Calculated properties

H2 adsorbed on Ru(0001) precovered with 1.3 chd per nm², 1.59 nm² cell, chd: 1,3-cyclohexadiene / rev-vdW-DF2 (remark: the search may have missed a lower arrangement of the layer) / minimum bond length from adsorbed-species hydrogen to surface ruthenium 1.72 angstrom / internal H-H bond length of the adsorbate 0.94 angstrom